## a-SiO2 (4.1 OH/nm²), reaction O-[C3H9Si]* + Ru(EtCp)2 → O-Ru(EtCp)* + [C3H9Si]EtCp (Ru(EtCp)2 = bis(ethylcyclopentadienyl)ruthenium) at a full inhibitor layer of (dimethylamino)trimethylsilane (bound by SiMe3(NMe2) + H* → SiC3H9* + C2H7N; 2.8 per nm²), less one molecule per cell,, supercell area 1.45 nm², p_gas = 10 Pa
transition-state theory on HSE06-D3(BJ)//r²SCAN+rVV10 results
remark: not checked against measurements; a higher saddle may lie on the way; from a constrained structure, not a true saddle; one patch of a glass that a learned potential made; the slab has a lower form; with estimated vibrations
log10 of the rate constant from the adsorbed state in s⁻¹ at 250 °C: -29.8

## amorphous InGaZnO4, O atom (neighbours Zn at 1.88 Å (which has 3 O), Zn at 1.98 Å (4 O), Zn at 2.05 Å (4 O), Zn at 2.12 Å (4 O); 2.34 Å from the defect) at an O vacancy (charge +2; the missing O was bonded to 2 In and 2 Zn; nearest metals Zn at 2.2 Å, In at 2.3 Å, In at 2.4 Å, Zn at 2.5 Å and Zn at 3.4 Å)
LAK ΔSCF on r²SCAN geometries results
remark: not checked against measurements; a learned potential made the glass; without the cell's charged background, about 0.2 eV higher per unit of positive charge
O 1s core-level binding energy shift relative to the O average in the defect-free film: 0.33 eV

## gaseous Mg(OAc)2
PBE0-D3(BJ) results
d(Mg-O), centre to ligand: 1.999 angstrom
intrinsic atomic orbital charge on the central Mg: 1.65 e
Bader charge of the central Mg atom: 1.76 e

## H transfer from NH3* to hfac* to form Hhfac* and NH2* on the Ir(111) surface, Hhfac: hexafluoroacetylacetone (enol), hfac: hexafluoroacetylacetonate
harmonic transition-state theory on r²SCAN+rVV10//rev-vdW-DF2 results
remark: the same calculation in rev-vdW-DF2 missed its lab check on barriers
lg(k_rev/s⁻¹) at 300 °C, site-normalised, unit coverages: 9.0

## (110) surface of ZnF2, reaction Zn* + F* + HNMe2(g) → Zn(NMe2)* + HF(g) at a top Zn atom (originally bonded to 5 F), 1.65 nm² surface cell
HSE06-D3(BJ)//r²SCAN+rVV10 results
remark: not checked against measurements
reaction energy of ligand uptake: 1.12 eV

## amorphous In-Ga-Zn oxide (In:Ga:Zn = 1:2:1), O atom (of a hydroxyl; neighbours Ga at 1.90 Å (which has 4 O), Ga at 1.97 Å (5 O); H at 0.971 Å; 0.97 Å from the defect) at interstitial H (charge +1; as a hydroxyl; nearest metals Ga at 2.4 Å, Ga at 2.4 Å, Zn at 2.4 Å, Ga at 2.7 Å and Zn at 2.8 Å)
DFT-r2SCAN results
remark: such values missed their lab check; a learned potential made the glass; the sign means little, as η is near 1
¹⁷O quadrupole coupling constant (C_Q): -6.40 MHz
electric field gradient asymmetry parameter: 0.92

## a-Si3N4 surface bearing 4.3 NH2 groups and 4.3 NH groups per nm², reaction ZrCl4 → ZrCl3* + Cl*, supercell area 1.16 nm², p_gas = 10 Pa
transition-state theory on HSE06-D3(BJ)//r²SCAN+rVV10 results
remark: r2SCAN+rVV10 missed its lab check on sticking probabilities; its edge-sharing tetrahedra may be unusually reactive; one patch of a glass that a learned potential made; the slab has a lower form; with estimated vibrations
log10 of the rate constant from the adsorbed state in s⁻¹ at 250 °C: -0.3

## dissociative attachment process e + GeF2I2 → I⁻ + GeF2I in the gas phase
B2GP-PLYP-D3(BJ)//ωB97X-D3(BJ) results
remark: not checked against measurements
minimum energy thermochemically required for the reaction at 0 K: -0.35 eV

## pair of neutral Si and Sb atoms in vacuum, lowest potential curve found, separated-atom asymptote set to zero
scalar-relativistic Hartree-Fock results
remark: not checked against measurements
pair interaction energy at an interatomic distance of 2.2 Å: -0.388 eV

## gaseous CrI2⁺, sextet, rearranged, cation of: chromium diiodide
ωB97X-D3(BJ) results
ZPE: 0.039 eV

## bare (0001) face of ruthenium, bis(cyclopentadienyl)nickel adsorbed, 1.01 nm² supercell
optB88-vdW//r²SCAN+rVV10 results
remark: not checked against measurements; crowded by its periodic images; the adsorbed molecule has a nearly broken bond
adsorption energy for molecular (undissociated) adsorption, negative if favourable: -3.54 eV

## the gas-phase dissociative ionization e⁻ + TeHBr → TeBr + H⁺ + 2 e⁻
B2GP-PLYP-D3(BJ)//ωB97X-D3(BJ) results
remark: not checked against measurements
minimum energy thermochemically required for the reaction at 0 K: 16.03 eV

## bare (110) face of molybdenum, reaction Mo(C6H6)2 → C12H11Mo* + H* (by C-H scission), 1.12 nm² supercell
r²SCAN+rVV10 results
remark: not checked against measurements; a structure isn't fully relaxed
E(adsorbed products) − E(separated reactants), with the surface annealed: -4.46 eV

## bare Cu(111), tetrakis(dimethylamido)hafnium adsorbed on a full inhibitor layer of pivalic acid (bound by tBuCOOH → C5H9O2* + ½ H2; 3.4 per nm²), less one molecule per cell,, 1.48 nm² cell
transition-state theory on r²SCAN+rVV10 results
remark: not checked against measurements; the inhibitors move aside, over an unknown barrier; with estimated vibrations
kB T² d ln k_des/dT for molecular desorption at 250 °C: 1.72 eV
log10 A (s⁻¹), molecular desorption, 250 °C: 22.3
150 °C rate constant for desorption as the intact molecule, as log10(k/s⁻¹): 1.8
250 °C rate constant for desorption as the intact molecule, as log10(k/s⁻¹): 5.7
350 °C rate constant for desorption as the intact molecule, as log10(k/s⁻¹): 8.4

## dissociative ionization of gaseous MoF4Cl2 into MoF3Cl2 + F⁺ + 2 e⁻ by electron impact
ωB97M-V//ωB97X-D3(BJ) results
remark: not checked against measurements
minimum energy thermochemically required for the reaction at 0 K: 20.43 eV

## gas-phase dissociative ionization e⁻ + AlMe2(SH) → AlMe2 + SH⁺ + 2 e⁻
B2GP-PLYP-D3(BJ)//ωB97X-D3(BJ) results
remark: not checked against measurements
minimum energy thermochemically required for the reaction at 0 K: 14.45 eV